Calculated properties

Crystal; System; Method; Remark; Result
perovskite PbTiO3; (110) film at 0% biaxial strain, space group P1, pseudocubic axes a ≤ b, single domain at 0 K and fixed strain; PBEsol; "the same calculation in r2SCAN+rVV10 missed its lab check; the cell is polar, so this may be a frozen ferroelectric's response"; "large-signal out-of-plane permittivity over ±1 MV/cm 92.1; out-of-plane ΔP at 1 MV/cm (stiffer polarity) 7.21 μC cm⁻²; energy stored per unit volume at a through-thickness field of 1 MV/cm of the stiffer polarity 3.50 J/cm³"
N at the Σ5 (310)[001] symmetric tilt grain boundary in fcc Au; one solute atom per 0.54 nm²; RPBE; only its sign in r2SCAN was checked against measurements; solute-induced change in the work of separation per solute atom in the Rice-Wang model, lowest-energy site on either fracture surface (negative = embrittling) -0.63 eV
GaN:Mg,Sn (25 and 25 cat%, respectively), layered hexagonal structure with the layers fixed flat; fully relaxed, single Ga₂₄Mg₁₂Sn₁₂N₄₈ SQS; LDA; not checked against measurements; "unit-cell parameter a 3.454 Å; unit-cell parameter c 4.582 Å"
OH- and H-capped Si₀.₅Ge₀.₅(100) (OH on the Si, H on the Ge of each dimer, on alternate sides of the row); reaction O-H* + Ti(NMe2)4 → O-Ti(NMe2)3* + HNMe2 (first ligand exchange), A = 1.22 nm² per surface cell; HSE06-D3(BJ)//r2SCAN+rVV10; "r2SCAN+rVV10 missed its lab check on barriers; one random arrangement of the alloy"; "Ea from the adsorbed state 0.07 eV; transition-state energy relative to the separated reactants -0.93 eV; reverse activation energy from the adsorbed products 0.85 eV; overall energy barrier including desorption (largest rise from any state to a later one) 0.19 eV"